First-principles data

Within PBEsol, rock salt PbPo(110) (11.6 Å thick film) is found to have a work function Φ of 4.4 eV.
Neutral antisite magnesium on the indium sublattice (site 1 of 2) in In4Mg7Sn (No. 164) (48-atom simulation cell) was studied in LDA, where its average DOS within approximately ±0.4 eV of the Fermi level equals 0.354 states/eV per atom.
Within HSE06, Ag3Au2La4(10-10) (No. 164) (8.8 Å thick film) is found to have a work function Φ of 3.0 eV.
O4TiV (No. 44) was studied in PBEsol, where its atomic volume equals 11 A^3/atom.
AuPSr(010) (No. 36) (11.5 Å thick film) was studied in HSE06, where its calculated minimum direct energy gap equals 0.588 eV.
Within MS-PBEl, a neutral B interstitial in Ti5Nb3C4 (Cm) (24-atom cell) is found to have an average DOS within approximately ±0.4 eV of the Fermi level of 0.524 states/eV per atom.
Within r²SCAN, ordered Si0.5Sn0.5(100) (No. 53) (H-terminated 4.2 Å slab) is found to have an EA of 3.2 eV.
Within r²SCAN, Hg3SSe2 (Cc) is found to have a mean bond length at the Hg site for 4-fold coordination of 2.645 Å.
Within PBEsol, the (110) surface of Ru2RhPt (P4mm) (7.6 Å film) is found to have a surface energy σ of 3.0 J m-2.
Within PBEsol, Bi substituting for Te (4-fold site) in Nb3Sb2Te5 (I-43m) (1 in 20) is found to have a substitutional energy of 1.3 eV.
Lead replacing aluminum in ordered Ga0.5Al0.5O (No. 166) (x_Pb = 14.3%) was studied in r²SCAN, where its lattice parameter a equals 2.876 Å, its unit-cell parameter c equals 18.77 Å, its average distance from the impurity site to the 6 nearest atoms equals 2.120 Å and its ΔV/V (per-atom volumes) equals 8.815 %.
Within rMS-RPBEl, Cu3PtZn(001) (No. 12) (16.5 Å thick film) is found to have a calculated band-gap energy of 0.0 eV.
Within HISS, C3NTi3V(11-20) (No. 160) (6.0 Å thick film) is found to have a calculated band-gap energy of 0.0 eV.
ordered Hf0.5Zr0.5Sb0.5As0.5 (No. 187) was studied in r²SCAN, where its average DOS within approximately ±0.2 eV of the Fermi level equals 0.264 states/eV per atom.
Al4Mn (No. 87) was studied in MACE-MPA-0 (machine-learned potential) (remark: without LO-TO splitting), where its highest Γ-point phonon frequency equals 361 1/cm.
Zirconium replacing titanium in Al2Co2Ti (No. 139) (1 out of 5) was studied in PBEsol (remark: doubtful: the average over energy may be far from the value at the Fermi level itself, and can even change the other way), where its average DOS within approximately ±0.4 eV of the Fermi level equals 0.946 states/eV per atom and its spin polarisation near the Fermi level equals -30.70 %.
AsN2PSr4Zn2 (No. 6) was studied in PET-OMAD-S (machine-learned potential), where its E_form equals -0.9 eV/atom.
Within PBEsol, the (010) surface of HgZn2SSe2 (Cm) (8.0 Å film) is found to have an ionisation energy of 5.7 eV.
Within r²SCAN, MgPb4S4Se (No. 87) is found to have an atomic volume of 26 A^3/atom.
Within r²SCAN, germanium replacing antimony (site 2 of 2) in Sb6ScY5 (No. 12) (1 out of 18) is found to have an average DOS within approximately ±0.4 eV of the Fermi level of 0.160 states/eV per atom.
Within AM05, Si substituting for As (site 4 of 4) in GaAl4PAs4 (P1) (1 in 12) (remark: doubtful: it includes the strain energy of another functional's geometry) is found to have a substitutional energy of 2.1 eV.
A slab cut parallel to the (11-20) plane of AgBa2Si (about 9 Å thick, orientation given in the ordered crystal's axes, with gold in place of the outermost silver) was studied in HSE03 (remark: doubtful: a missing or small moment may come from starting with too little spin, or none), where its calculated band-gap energy equals 0.0 eV.
In2Se6Ta3(10-11) (No. 155) (15.1 Å thick film) was studied in r²SCAN, where its work function Φ equals 4.1 eV.
Ba2Ca2OP2 (No. 139) was studied in LMBJ, where its directionally averaged hole effective mass (harmonic mean) equals 0.440 m_e.